Relaxed structures from a DFT study of interstitial O near the interface of SiO2 on GaN(1-100)

They can include metastable forms and reference structures, such as a clean host or a free molecule. Learned potentials proposed many of the starting structures, and made any amorphous part.

A periodic cell (Ga80H4N80O71Si35, charge -2), relaxed in HSE06:
270
Lattice="12.7344 0 0 0 10.3688 0 -0.7418 0.9081 25.2844" pbc="T T T"
N 10.899 4.72 0.401
Ga 10.916 2.746 0.585
Ga 10.939 7.952 0.633
Ga 1.393 8.063 0.641
N 10.862 9.909 0.634
N 1.479 10.054 0.604
Ga 1.412 2.814 0.685
N 7.715 4.625 0.698
N 1.405 4.765 0.665
N 4.585 4.86 0.667
Ga 7.741 8.037 0.662
Ga 4.603 2.901 0.813
Ga 4.555 8.085 0.822
N 4.631 10.037 0.818
Ga 7.74 2.712 0.932
N 7.707 10.009 0.882
Ga 12.528 0.255 1.497
Ga 9.345 5.379 1.532
Ga 12.489 5.437 1.467
N 12.518 2.203 1.558
Ga 2.968 5.496 1.611
N 9.342 7.326 1.577
N 12.541 7.388 1.577
Ga 9.357 0.23 1.707
Ga 2.997 0.301 1.697
N 2.989 2.249 1.672
N 9.414 2.172 1.701
Ga 6.184 5.446 1.669
N 2.924 7.437 1.67
N 6.176 7.389 1.659
Ga 6.16 0.284 1.827
N 6.126 2.22 1.82
N 12.508 4.788 3.326
Ga 12.517 2.828 3.408
N 2.972 4.812 3.427
N 9.355 4.779 3.383
Ga 9.353 7.979 3.417
Ga 12.528 8.011 3.413
N 12.533 9.976 3.354
Ga 9.382 2.83 3.504
Ga 2.969 2.859 3.503
N 6.163 4.806 3.484
Ga 2.945 8.03 3.502
Ga 6.173 8.009 3.503
N 9.361 9.937 3.492
N 2.971 9.988 3.486
Ga 6.158 2.858 3.603
N 6.158 9.958 3.587
Ga 1.351 5.428 4.337
Ga 10.947 5.419 4.327
N 10.941 7.367 4.324
Ga 1.355 0.245 4.37
Ga 4.545 0.249 4.449
Ga 7.784 0.233 4.431
Ga 10.969 0.227 4.367
N 1.359 2.201 4.356
N 4.544 2.202 4.43
N 7.788 2.189 4.416
N 10.966 2.181 4.382
Ga 4.552 5.444 4.394
Ga 7.784 5.424 4.373
N 1.351 7.377 4.369
N 4.558 7.387 4.365
N 7.783 7.367 4.362
Ga 1.362 2.821 6.212
Ga 10.947 2.819 6.223
N 1.357 4.772 6.163
N 4.564 4.778 6.205
N 7.781 4.773 6.19
N 10.931 4.768 6.154
Ga 1.363 7.989 6.228
Ga 4.562 8.004 6.22
Ga 7.787 8.004 6.205
Ga 10.936 8.002 6.172
N 1.363 9.952 6.187
N 4.55 9.958 6.244
N 7.778 9.956 6.232
N 10.954 9.957 6.188
Ga 4.55 2.83 6.262
Ga 7.78 2.825 6.251
N 2.949 2.165 7.11
N 6.173 2.183 7.114
N 12.518 2.165 7.124
Ga 2.948 5.417 7.121
Ga 6.178 5.413 7.109
Ga 9.367 5.408 7.133
Ga 12.507 5.411 7.129
N 2.976 7.357 7.074
N 6.189 7.359 7.051
N 9.37 7.36 7.114
N 12.481 7.355 7.076
Ga 6.163 10.599 7.12
Ga 9.375 10.592 7.139
N 9.363 2.179 7.156
Ga -0.201 10.582 7.157
Ga 2.939 10.576 7.157
N -0.255 4.73 8.935
N 2.955 4.735 8.925
N 6.197 4.763 8.923
Ga 6.196 7.998 8.887
N 6.174 9.95 8.916
Ga -0.218 2.789 8.972
Ga 2.945 2.789 8.955
Ga 6.17 2.821 8.956
Ga 9.353 2.816 9.008
N 9.359 4.762 8.96
Ga 2.937 7.95 8.986
Ga -0.213 7.977 8.957
Ga 9.391 7.992 8.966
N -0.217 9.937 8.974
N 2.948 9.918 8.961
N 9.366 9.951 8.954
N 1.334 7.323 9.688
N 4.634 7.357 9.726
N 1.363 2.075 9.831
N 4.576 2.135 9.798
Ga 4.565 5.423 9.8
N 7.782 7.337 9.798
Ga 4.553 10.551 9.835
Ga 7.747 10.604 9.832
N 7.743 2.192 9.916
N 10.929 2.17 9.932
Ga 7.773 5.385 9.895
Ga 10.937 5.383 9.935
Ga 1.349 5.469 9.85
N 10.947 7.338 9.934
Ga 10.952 10.576 9.906
Ga 1.383 10.448 9.992
Ga 1.339 2.802 11.593
Ga 4.571 2.794 11.601
N 1.265 4.72 11.613
N 4.622 4.703 11.565
Ga 4.537 7.983 11.597
Ga 7.762 8.005 11.592
N 4.542 9.947 11.639
N 7.727 9.955 11.617
N 10.944 9.918 11.714
Ga 7.709 2.822 11.783
Ga 10.936 2.83 11.773
N 7.79 4.761 11.753
N 10.884 4.778 11.797
Ga 10.993 7.965 11.782
N 1.396 9.92 11.882
N 2.993 7.125 12.034
Ga 2.966 5.358 12.406
N 2.953 2.257 12.479
N 6.205 7.329 12.49
N -0.193 2.108 12.628
N 9.325 2.112 12.617
Ga 6.118 5.377 12.569
N 9.299 7.393 12.625
Ga 1.56 8.084 12.628
Ga 6.122 10.53 12.585
Ga 9.313 10.539 12.567
N 6.098 2.126 12.705
Ga -0.196 5.359 12.716
Ga -0.232 10.507 12.735
Ga 3.026 10.639 12.726
Ga 9.321 5.419 12.805
N -0.286 7.293 13.009
H 9.339 2.385 13.599
O 2.842 4.558 14.029
Si 2.895 2.972 14.088
O 6.074 4.436 14.13
Si 6.218 7.978 14.126
O 6.079 9.564 14.112
Si 0.041 2.77 14.229
O -0.247 4.335 14.231
Si 9.107 8.136 14.228
O 9.088 9.733 14.16
H 3.262 10.479 14.224
Si 5.77 2.88 14.29
O 12.306 9.587 14.318
O 2.254 8.205 14.378
O 9.35 4.996 14.614
Si 12.028 8.033 14.598
O 4.918 7.214 14.697
O 1.534 2.379 14.752
O 4.268 2.509 14.792
O 7.672 7.571 14.796
O 10.463 7.699 14.98
O 11.709 1.93 15.112
Si 3.481 7.752 15.261
O 6.642 2.197 15.445
O -0.007 7.399 15.916
O 4.015 9.042 16.123
Si 9.312 4.709 16.19
O 3.029 6.545 16.255
Si 11.381 2.329 16.627
O 10.362 3.547 16.608
O 7.877 4.123 16.666
Si 7.253 2.66 16.849
O 8.284 1.458 17.09
O 0.017 2.789 17.343
O 9.613 5.891 17.269
O 10.802 1.062 17.458
Si 0.065 7.648 17.504
O 0.464 9.207 17.71
Si 3.972 9.278 17.683
Si 2.794 6.549 17.829
O 2.847 10.412 17.976
O 6.3 2.736 18.143
O 1.206 6.677 18.137
Si 9.361 1.084 18.19
O 11.426 7.394 18.313
O 3.58 7.86 18.392
O 5.359 9.723 18.378
O 3.416 5.228 18.515
Si 10.07 6.586 18.643
Si 1.43 10.06 18.666
O 8.987 10.058 18.846
Si 0.385 2.566 18.891
O 0.717 1.024 19.178
O 1.622 3.488 19.234
O 8.867 7.544 19.157
O 9.378 2.246 19.323
O 4.14 2.815 19.444
Si 3.081 4.016 19.523
Si 5.718 2.547 19.622
O 11.893 3.025 19.818
O 10.373 5.635 19.947
Si 8.573 8.931 19.908
O 1.783 9.139 19.921
Si 5.661 9.886 19.963
O 5.971 1.077 20.229
O 7.006 9.051 20.327
Si 10.536 2.435 20.438
O 6.378 3.537 20.72
O 4.345 9.456 20.828
O 10.874 0.962 20.981
O 3.123 4.543 21.044
O 3.132 7.147 20.988
Si 2.892 8.733 20.997
O 8.114 5.439 21.191
O 9.515 9.088 21.223
Si 9.705 5.123 21.332
O 5.403 5.891 21.279
O 9.973 3.529 21.48
Si 6.645 4.878 21.559
Si 3.81 5.859 21.629
O -0.636 9.022 21.79
Si 10.759 9.948 21.805
O 2.089 9.084 22.338
O 10.33 5.775 22.709
Si 0.577 9.285 22.859
O 0.332 10.88 23.144
O 6.663 4.717 23.175
O 3.454 5.8 23.209
O 10.55 10.447 23.317
O 2.644 0.944 23.84
O 8.228 11.07 23.811
O 8.262 6.617 23.947
O 5.439 11.111 23.878
Si 9.868 6.481 24.103
O 5.626 6.853 24.153
O 0.471 8.424 24.209
Si 9.758 1.058 24.285
Si 1.111 1.313 24.275
Si 6.889 5.88 24.267
O 10.419 7.944 24.348
O 10.106 2.618 24.353
O 0.788 2.871 24.363
Si 4.043 6.652 24.427
H 7.034 8.778 24.427
Si 6.876 1.197 24.532
Si 4.045 1.336 24.502
O 4.098 2.928 24.55
O 3.481 8.127 24.546
O 6.978 2.768 24.644
H 0.699 6.017 24.988

A periodic cell (Ga80H4N80O71Si35, charge +1, net moment 1 μB), relaxed in HSE06:
270
Lattice="12.7344 0 0 0 10.3688 0 -0.7418 0.9081 25.2844" pbc="T T T"
N 10.893 4.723 0.409
Ga 10.906 2.75 0.584
Ga 10.931 7.957 0.644
Ga 1.387 8.065 0.633
N 10.853 9.911 0.645
N 1.468 10.054 0.608
Ga 1.404 2.816 0.68
N 7.711 4.63 0.705
N 1.398 4.767 0.671
N 4.579 4.86 0.669
Ga 7.735 8.039 0.682
Ga 4.595 2.901 0.806
Ga 4.55 8.086 0.819
N 4.624 10.036 0.827
Ga 7.732 2.715 0.928
N 7.699 10.007 0.895
Ga 12.519 0.259 1.488
Ga 9.339 5.382 1.532
Ga 12.479 5.442 1.459
N 12.51 2.207 1.565
Ga 2.963 5.499 1.602
N 9.338 7.33 1.609
N 12.538 7.392 1.591
Ga 9.346 0.232 1.71
Ga 2.989 0.303 1.688
N 9.404 2.175 1.712
N 2.982 2.252 1.679
Ga 6.178 5.446 1.665
N 2.918 7.44 1.68
N 6.163 7.389 1.683
Ga 6.152 0.287 1.827
N 6.118 2.223 1.827
N 12.499 4.798 3.339
Ga 12.506 2.837 3.401
N 2.966 4.822 3.437
N 9.344 4.787 3.405
Ga 9.345 7.985 3.44
Ga 12.521 8.021 3.414
N 12.523 9.985 3.366
Ga 9.368 2.836 3.503
Ga 2.964 2.868 3.494
N 6.154 4.813 3.498
Ga 2.938 8.04 3.498
Ga 6.16 8.015 3.512
N 9.347 9.942 3.51
N 2.965 9.997 3.495
Ga 6.151 2.865 3.598
N 6.149 9.963 3.601
Ga 1.343 5.439 4.322
Ga 10.938 5.429 4.324
Ga 7.771 0.24 4.435
Ga 10.956 0.235 4.359
Ga 1.347 0.262 4.351
Ga 4.54 0.26 4.44
N 1.352 2.216 4.366
N 4.536 2.213 4.446
N 7.775 2.197 4.437
N 10.956 2.191 4.396
Ga 7.771 5.433 4.377
Ga 4.545 5.453 4.387
N 1.348 7.39 4.394
N 4.54 7.398 4.407
N 7.765 7.376 4.403
N 10.944 7.378 4.368
Ga 1.354 2.842 6.196
Ga 10.93 2.835 6.214
N 1.352 4.796 6.177
N 4.555 4.801 6.226
N 7.76 4.789 6.219
N 10.922 4.789 6.179
Ga 1.358 8.025 6.216
Ga 4.547 8.025 6.235
Ga 7.76 8.017 6.228
Ga 10.935 8.015 6.197
N 1.359 9.98 6.196
N 10.938 9.969 6.204
Ga 4.549 2.849 6.254
Ga 7.765 2.837 6.254
N 4.544 9.975 6.259
N 7.758 9.968 6.26
N 2.943 2.2 7.127
N 12.51 2.195 7.134
Ga 2.943 5.436 7.101
Ga 6.164 5.429 7.122
Ga 9.35 5.424 7.135
Ga 12.5 5.427 7.11
N 6.151 7.379 7.132
N 9.357 7.376 7.143
Ga 2.942 10.616 7.126
Ga 6.152 10.614 7.133
Ga 9.357 10.609 7.139
Ga 12.514 10.612 7.12
N 6.158 2.2 7.15
N 9.351 2.196 7.174
N 2.946 7.387 7.155
N 12.514 7.378 7.151
Ga 2.951 2.84 8.939
N 2.945 4.795 8.941
Ga 6.157 8.017 8.949
Ga -0.244 2.835 8.951
Ga 6.165 2.841 8.97
Ga 9.334 2.833 9.005
N -0.251 4.787 8.957
N 6.171 4.791 8.968
N 9.341 4.783 8.983
Ga -0.223 8.016 8.975
Ga 2.948 8.025 8.984
Ga 9.359 8.016 8.965
N -0.225 9.965 8.956
N 2.95 9.97 8.963
N 6.148 9.967 8.961
N 9.345 9.972 8.978
N 1.358 2.179 9.833
N 4.556 2.189 9.848
Ga 1.343 5.433 9.84
Ga 4.556 5.428 9.823
Ga 4.551 10.605 9.849
N 7.731 2.209 9.946
N 10.926 2.198 9.931
Ga 7.762 5.404 9.916
Ga 10.912 5.41 9.931
N 1.361 7.383 9.948
N 4.555 7.383 9.893
N 7.755 7.359 9.851
N 10.943 7.365 9.928
Ga 1.359 10.595 9.867
Ga 7.734 10.622 9.859
Ga 10.937 10.608 9.887
Ga 1.342 2.842 11.612
Ga 4.558 2.83 11.647
N 4.558 4.789 11.636
Ga 7.779 8.026 11.633
N 1.322 4.799 11.655
Ga 4.636 8.045 11.697
Ga 10.943 7.997 11.747
N 1.353 9.945 11.705
N 10.944 9.946 11.706
N 4.553 9.972 11.687
N 7.719 9.972 11.667
Ga 7.709 2.837 11.8
Ga 10.927 2.847 11.763
N 7.774 4.779 11.785
N 10.884 4.794 11.795
Ga 1.294 8.014 11.783
N 2.935 2.226 12.528
Ga 2.948 5.339 12.537
N -0.18 2.14 12.618
N 9.328 2.146 12.63
Ga 6.135 5.366 12.628
N 3.001 7.341 12.642
N 6.226 7.333 12.606
N 9.325 7.412 12.638
Ga 2.951 10.621 12.62
Ga 9.326 10.584 12.572
N 6.083 2.146 12.729
Ga -0.229 5.36 12.715
Ga -0.224 10.545 12.678
Ga 6.144 10.559 12.651
Ga 9.325 5.427 12.824
N -0.228 7.318 12.865
H 9.356 2.414 13.614
H 2.876 8.927 13.936
O 2.943 7.89 14.016
O 2.865 4.515 14.122
Si 0.024 2.768 14.246
Si 2.879 2.919 14.16
O -0.199 4.348 14.227
O 5.965 4.42 14.169
Si 6.422 7.987 14.232
Si 9.273 8.187 14.235
O 6.061 9.536 14.169
O -0.148 9.598 14.244
O 9.222 9.778 14.173
Si 5.746 2.85 14.336
Si 12.214 8.063 14.497
O 9.358 5.013 14.607
O 1.508 2.336 14.78
O 4.246 2.395 14.813
O 7.873 7.639 14.863
O 10.665 7.741 14.902
O 5.352 7.064 15.039
O 11.674 1.925 15.084
O 6.627 2.161 15.462
Si 3.892 7.495 15.452
O 0.235 7.406 15.77
O 3.924 8.974 16.055
Si 9.296 4.691 16.187
O 3.105 6.373 16.226
Si 11.353 2.299 16.622
O 10.347 3.527 16.576
O 7.849 4.108 16.607
Si 7.243 2.65 16.871
O 8.271 1.452 17.104
O 9.577 5.872 17.25
O -0.003 2.748 17.323
O 10.775 1.022 17.423
Si 0.121 7.592 17.398
O 0.478 9.15 17.636
Si 3.949 9.253 17.663
Si 2.823 6.44 17.841
O 2.816 10.369 17.895
O 1.239 6.6 18.039
O 6.281 2.764 18.147
O 11.467 7.295 18.136
Si 9.355 1.083 18.204
O 3.621 7.782 18.283
O 5.348 9.69 18.307
O 3.452 5.146 18.526
Si 10.098 6.565 18.609
Si 1.409 10.006 18.629
Si 0.387 2.515 18.873
O 8.965 10.075 18.872
O 0.69 0.959 19.138
O 8.939 7.566 19.11
O 1.665 3.397 19.167
O 9.414 2.275 19.296
O 4.169 2.762 19.524
Si 5.756 2.517 19.648
Si 3.092 3.942 19.559
O 11.926 2.998 19.819
O 1.811 9.051 19.837
O 10.406 5.648 19.928
Si 8.582 8.913 19.905
Si 5.675 9.842 19.911
O 6.035 1.02 20.165
O 6.994 8.969 20.263
Si 10.552 2.438 20.441
O 4.334 9.444 20.747
O 6.439 3.478 20.75
O 10.85 0.956 20.976
O 3.063 4.529 21.05
O 3.166 7.126 20.957
Si 2.893 8.706 20.972
O 8.125 5.439 21.158
O 9.497 9.078 21.233
Si 9.72 5.138 21.318
O 5.391 5.808 21.265
O 10 3.547 21.467
Si 6.672 4.849 21.561
Si 3.803 5.826 21.629
O 12.087 9.023 21.782
Si 10.743 9.944 21.811
O 2.073 9.09 22.284
O 10.324 5.796 22.701
Si 0.571 9.286 22.848
O 0.327 10.879 23.137
O 6.709 4.719 23.177
O 3.442 5.799 23.205
O 10.545 10.446 23.323
O 2.636 0.927 23.848
O 8.219 11.06 23.823
O 5.431 11.098 23.885
O 8.264 6.644 23.965
Si 9.869 6.492 24.101
O 5.62 6.842 24.146
O 0.491 8.427 24.201
Si 9.749 1.056 24.288
Si 1.104 1.31 24.271
Si 6.896 5.888 24.267
O 10.094 2.618 24.361
O 0.784 2.869 24.367
Si 4.037 6.649 24.422
O 10.435 7.946 24.368
Si 6.866 1.19 24.537
Si 4.038 1.329 24.502
O 3.474 8.125 24.549
H 7.022 8.761 24.452
O 4.088 2.921 24.551
O 6.961 2.761 24.65
H 0.692 6.017 24.992

A periodic cell (Ga80H4N80O71Si35, charge -1, net moment 1 μB), relaxed in HSE06:
270
Lattice="12.7344 0 0 0 10.3688 0 -0.7418 0.9081 25.2844" pbc="T T T"
N 10.893 4.725 0.405
Ga 10.906 2.752 0.585
Ga 10.932 7.959 0.642
Ga 1.386 8.068 0.638
N 10.853 9.914 0.643
N 1.469 10.059 0.609
Ga 1.404 2.819 0.686
N 7.71 4.631 0.703
N 1.397 4.77 0.669
N 4.579 4.862 0.671
Ga 7.733 8.041 0.68
Ga 4.595 2.904 0.812
Ga 4.548 8.086 0.822
N 4.623 10.038 0.825
Ga 7.731 2.717 0.932
N 7.699 10.011 0.893
Ga 12.519 0.261 1.495
Ga 9.338 5.384 1.533
Ga 12.48 5.444 1.464
N 12.51 2.209 1.563
Ga 2.962 5.501 1.608
N 9.337 7.332 1.599
N 12.536 7.394 1.588
Ga 9.347 0.234 1.712
Ga 2.989 0.305 1.695
N 9.405 2.177 1.708
N 2.981 2.253 1.678
Ga 6.177 5.449 1.669
N 2.917 7.442 1.679
N 6.163 7.392 1.677
Ga 6.151 0.288 1.831
N 6.118 2.225 1.826
N 12.498 4.797 3.333
Ga 12.506 2.836 3.406
N 2.963 4.821 3.433
N 9.345 4.787 3.395
Ga 9.345 7.985 3.436
Ga 12.52 8.02 3.417
N 12.523 9.985 3.362
Ga 9.369 2.836 3.506
Ga 2.962 2.867 3.501
N 6.152 4.813 3.493
Ga 2.936 8.039 3.503
Ga 6.158 8.014 3.515
N 9.348 9.942 3.504
N 2.963 9.996 3.492
Ga 6.149 2.865 3.603
N 6.146 9.963 3.596
Ga 1.341 5.437 4.331
Ga 10.937 5.428 4.328
Ga 7.77 0.239 4.438
Ga 10.957 0.234 4.367
Ga 1.346 0.259 4.363
Ga 4.537 0.257 4.45
N 1.35 2.213 4.361
N 4.535 2.21 4.439
N 7.776 2.196 4.427
N 10.956 2.189 4.389
Ga 7.772 5.431 4.378
Ga 4.543 5.451 4.394
N 1.344 7.387 4.386
N 4.539 7.396 4.396
N 7.768 7.374 4.385
N 10.941 7.376 4.354
Ga 1.352 2.834 6.206
Ga 10.931 2.83 6.22
N 1.349 4.788 6.168
N 4.552 4.793 6.217
N 7.763 4.783 6.203
N 10.921 4.783 6.165
Ga 1.354 8.015 6.224
Ga 4.542 8.016 6.241
Ga 7.765 8.012 6.221
Ga 10.935 8.011 6.197
N 1.356 9.973 6.191
N 7.758 9.964 6.249
N 10.941 9.965 6.196
Ga 4.545 2.841 6.262
Ga 7.765 2.832 6.256
N 4.539 9.967 6.254
N 2.941 2.188 7.119
N 6.159 2.192 7.132
N 12.507 2.186 7.126
Ga 2.939 5.426 7.115
Ga 6.165 5.422 7.121
Ga 9.35 5.417 7.136
Ga 12.497 5.42 7.118
N 2.941 7.375 7.136
N 6.162 7.37 7.092
N 9.358 7.369 7.125
N 12.502 7.371 7.132
Ga 2.936 10.601 7.148
Ga 6.148 10.606 7.138
Ga 9.358 10.602 7.141
Ga 12.517 10.603 7.141
N 9.351 2.188 7.162
N -0.257 4.769 8.942
N 2.938 4.777 8.935
N 6.176 4.773 8.943
Ga 6.165 8.006 8.924
N 6.148 9.957 8.946
Ga -0.239 2.818 8.961
Ga 2.945 2.821 8.952
Ga 6.158 2.826 8.969
Ga 9.334 2.822 9.009
N 9.342 4.77 8.967
Ga -0.227 8.004 8.982
Ga 2.934 7.991 9.003
Ga 9.362 8.004 8.966
N 2.941 9.943 8.96
N -0.224 9.955 8.961
N 9.347 9.961 8.961
N 1.352 2.14 9.819
N 4.557 2.154 9.82
Ga 4.56 5.422 9.824
N 7.76 7.344 9.82
N 4.59 7.368 9.807
N 7.73 2.197 9.93
N 10.922 2.184 9.924
Ga 1.334 5.442 9.856
Ga 7.759 5.391 9.911
Ga 10.912 5.395 9.934
N 10.932 7.349 9.92
N 1.322 7.382 9.917
Ga 1.369 10.549 9.924
Ga 4.538 10.569 9.871
Ga 7.732 10.609 9.852
Ga 10.937 10.591 9.895
Ga 1.344 2.807 11.606
Ga 4.551 2.79 11.632
N 1.287 4.741 11.629
N 4.594 4.72 11.598
Ga 7.761 8.011 11.615
N 7.719 9.958 11.641
Ga 4.593 8.008 11.669
N 4.529 9.947 11.685
N 10.938 9.926 11.699
Ga 7.699 2.821 11.798
Ga 10.929 2.828 11.768
N 7.776 4.761 11.766
N 10.877 4.775 11.786
Ga 10.95 7.974 11.758
N 1.379 9.925 11.755
Ga 1.375 7.988 11.889
N 3.022 7.164 12.225
N 2.936 2.224 12.49
Ga 2.956 5.325 12.481
N 6.221 7.324 12.547
N -0.191 2.108 12.614
N 9.322 2.12 12.621
Ga 6.117 5.367 12.605
N 9.305 7.389 12.616
Ga 6.122 10.531 12.627
Ga 9.317 10.551 12.574
N 6.088 2.122 12.717
Ga -0.216 5.35 12.706
Ga -0.215 10.505 12.691
Ga 9.316 5.413 12.81
Ga 2.965 10.554 12.755
N -0.251 7.301 12.873
H 9.346 2.392 13.604
Si 2.881 2.918 14.11
O 6.04 4.413 14.148
O 2.847 4.512 14.074
O 2.593 8.03 14.124
O 6.115 9.545 14.146
Si 0.025 2.759 14.229
O -0.245 4.331 14.214
Si 6.322 7.965 14.197
Si 9.208 8.139 14.226
O 9.176 9.734 14.167
Si 5.755 2.855 14.313
O -0.294 9.592 14.266
H 3.054 10.472 14.272
Si 12.169 8.037 14.507
O 9.352 4.989 14.605
O 1.508 2.356 14.763
O 4.256 2.447 14.798
O 7.791 7.582 14.825
O 5.129 7.133 14.871
O 10.604 7.687 14.89
O 11.677 1.929 15.093
Si 3.632 7.66 15.262
O 6.631 2.171 15.457
O 0.142 7.399 15.818
O 4.001 9.015 16.104
Si 9.302 4.699 16.185
O 3.083 6.491 16.241
Si 11.368 2.318 16.62
O 10.354 3.542 16.6
O 7.862 4.114 16.638
Si 7.248 2.652 16.859
O 8.286 1.459 17.094
O 0.009 2.775 17.323
O 9.59 5.888 17.251
O 10.795 1.048 17.445
Si 0.118 7.615 17.427
O 0.495 9.174 17.66
Si 3.983 9.254 17.67
Si 2.831 6.51 17.817
O 2.86 10.39 17.961
O 1.236 6.638 18.084
Si 9.364 1.092 18.197
O 6.301 2.741 18.152
O 11.46 7.345 18.195
O 3.601 7.831 18.373
O 5.372 9.703 18.357
O 3.445 5.197 18.52
Si 10.096 6.587 18.609
Si 1.438 10.029 18.64
Si 0.397 2.538 18.868
O 8.977 10.081 18.869
O 0.707 0.989 19.14
O 8.918 7.568 19.126
O 1.653 3.439 19.19
O 9.403 2.27 19.311
O 4.163 2.798 19.491
Si 3.093 3.99 19.53
Si 5.741 2.53 19.64
O 11.923 3.01 19.813
O 10.395 5.656 19.93
Si 8.582 8.928 19.907
O 1.785 9.104 19.894
Si 5.671 9.863 19.945
O 6.004 1.05 20.214
O 7.008 9.013 20.312
Si 10.556 2.446 20.435
O 6.418 3.508 20.74
O 4.345 9.451 20.801
O 10.866 0.97 20.988
O 3.088 4.539 21.043
O 3.145 7.142 20.994
Si 2.893 8.725 20.983
O 8.123 5.447 21.172
O 9.513 9.087 21.23
Si 9.718 5.143 21.314
O 5.396 5.848 21.278
O 10.001 3.552 21.468
Si 6.663 4.867 21.557
Si 3.804 5.841 21.628
O -0.64 9.027 21.791
Si 10.755 9.953 21.808
O 2.087 9.095 22.318
O 10.325 5.797 22.702
Si 0.579 9.29 22.853
O 0.326 10.884 23.145
O 6.696 4.723 23.177
O 3.451 5.79 23.212
O 10.546 10.449 23.324
O 2.635 0.941 23.85
O 8.22 11.066 23.822
O 5.431 11.105 23.887
O 8.261 6.642 23.963
Si 9.866 6.493 24.1
O 5.62 6.849 24.154
O 0.481 8.431 24.208
Si 9.751 1.059 24.288
Si 1.103 1.316 24.276
Si 6.892 5.889 24.267
O 10.095 2.621 24.359
O 0.781 2.874 24.369
Si 4.037 6.649 24.424
O 10.427 7.949 24.364
H 7.021 8.773 24.447
Si 6.867 1.195 24.538
Si 4.038 1.335 24.506
O 6.964 2.766 24.65
O 4.092 2.927 24.554
O 3.473 8.123 24.552
H 0.692 6.021 24.992
